DFT results

Within PBEsol, substitutional Cl on Ni sites at the (101) twin boundary of MnP-type NiSi (one solute atom per 1.01 nm²) (remark: not checked against measurements; the solute relaxes over 1 Å off that site) is found to have a segregation energy from a substitutional site in bulk NiSi (negative if bound) (most stable site) of -2.53 eV.